DFT results

Within DFT-r2SCAN, AgAl₂In₄Li₅Te₁₂ in I4̄ is found to have an elastic shear modulus of 13 GPa and a Young's modulus of 34 GPa. Within DFT-r2SCAN, CuAu-ordered InGaP2 in P-4m2 is found to have an elastic shear modulus of 43 GPa and a Young's modulus of 110 GPa. Within DFT-r2SCAN, GaMg₂ in Pnma is found to have an elastic shear modulus of 22 GPa and a Young's modulus of 56 GPa. Al₂NSc₆ in Fm3̄m was studied in DFT-r2SCAN, where its elastic shear modulus equals 54 GPa and its Young's modulus equals 134 GPa. Within r2SCAN+rVV10, Br₂CTh₂ in R3̄m is found to have an elastic shear modulus of 22 GPa and a Young's modulus of 56 GPa. PbRa in Cmcm was studied in DFT-r2SCAN, where its elastic shear modulus equals 14 GPa and its Young's modulus equals 34 GPa. CoRu3B6 in P3m1 was studied in DFT-PBEsol, where its elastic shear modulus equals 180 GPa and its Young's modulus equals 453 GPa. C₂ReTi in P6₃/mmc was studied in DFT-r2SCAN, where its elastic shear modulus equals 170 GPa and its Young's modulus equals 435 GPa. Within r2SCAN+rVV10, NbO₂ in I4/mmm is found to have an elastic shear modulus of 36 GPa and a Young's modulus of 100 GPa. In the lab, NbO2 (tetragonal, I41/a) shows a shear modulus of 97.7 GPa (298 K, Hill average from single-crystal constants, ultrasonic pulse). Within DFT-r2SCAN, MgO₆W₂ in P4₂/mnm is found to have an elastic shear modulus of 114 GPa and a Young's modulus of 289 GPa. Within DFT-r2SCAN, Ga₄Hf₅O₁₆ in C2/m is found to have an elastic shear modulus of 80 GPa and a Young's modulus of 209 GPa. Co₄Ge₂MnTi in I4₁/amd was studied in DFT-r2SCAN, where its elastic shear modulus equals 106 GPa and its Young's modulus equals 271 GPa. AlReSc₂ in Fm3̄m was studied in DFT-r2SCAN, where its elastic shear modulus equals 55 GPa and its Young's modulus equals 144 GPa. La₃O₉TaV₂ in P2₁/c was studied in r2SCAN+U, where its elastic shear modulus equals 73 GPa and its Young's modulus equals 189 GPa. Within DFT-r2SCAN, CsLaNi₄P₄ in P4/nmm is found to have an elastic shear modulus of 37 GPa and a Young's modulus of 93 GPa. alpha-HgI2 in P42/nmc was studied in r2SCAN+rVV10, where its elastic shear modulus equals 5 GPa and its Young's modulus equals 14 GPa. In the lab, it shows a shear modulus of 5.85 GPa (tetragonal, 293 K, Hill average of single-crystal elastic constants, ultrasonic pulse).